Calculated properties

1. Rh3PtAl4 (space group Pmmm, orthorhombic): PBEsol electronic DOS in a window of about ±0.2 eV centered on the Fermi energy 0.257 states/eV per atom, Hill shear modulus 99.37 GPa, Hill-averaged Young's modulus 257.4 GPa, ν_VRH 0.295, longitudinal acoustic velocity (polycrystalline average) 6.019 km s⁻¹, transverse elastic wave velocity in the polycrystal 3.244 km s⁻¹
2. NiCu (space group Pmma, orthorhombic), fixed PtCu cell: r2SCAN electronic DOS in a window of about ±0.2 eV centered on the Fermi energy 0.959 states/eV per atom, Fermi-surface average of vF 2.901 10⁵ m/s, spin polarization near the Fermi level -64.99 %, largest local spin magnetic moment μ_spin 0.660 Bohr magnetons
3. Ca3InO (space group Pm-3m), at 2 GPa: HSE06 electronic DOS in a window of about ±0.2 eV centered on the Fermi energy 0.533 states/eV per atom
4. YbNi4Cd (space group F-43m, cubic): HISS electronic DOS in a window of about ±0.2 eV centered on the Fermi energy 0.480 states/eV per atom
5. Ti2Bi (space group I4/mmm, tetragonal), (100)-plane biaxial strain: +2%: TPSS electronic DOS in a window of about ±0.2 eV centered on the Fermi energy 1.244 states/eV per atom
6. ordered Al0.5Ga1.5NAs (space group P3m1, trigonal): r2SCAN electronic DOS in a window of about ±0.2 eV centered on the Fermi energy 0.068 states/eV per atom
7. Ti4Si3Pt (space group Cmmm, orthorhombic), fixed Ti4Si3Ge cell: r2SCAN electronic DOS in a window of about ±0.2 eV centered on the Fermi energy 0.894 states/eV per atom
8. LaCuBN (space group P4/nmm, tetragonal): PBEsol electronic DOS in a window of about ±0.2 eV centered on the Fermi energy 0.446 states/eV per atom, Hill shear modulus 69.23 GPa, Hill-averaged Young's modulus 179.3 GPa, elastic modulus C11 210.6 GPa, elastic modulus C12 130.5 GPa, elastic modulus C13 99.90 GPa